Computed values

rVV10 predicts that HfZrSe<sub>2</sub>Te<sub>2</sub> [No. 164] (+1% biaxial strain in (0001), no Poisson relaxation) (remark: without LO-TO splitting) has an ω<sub>max</sub>(Γ) of 212 cm⁻¹.
Stillinger-Weber (force field) predicts that Cd<sub>2</sub>Zn<sub>3</sub>S<sub>2</sub>Se<sub>3</sub> [No. 160] (+1% (11-20) biaxial strain) has a V/N of 23.8 Å^3/atom.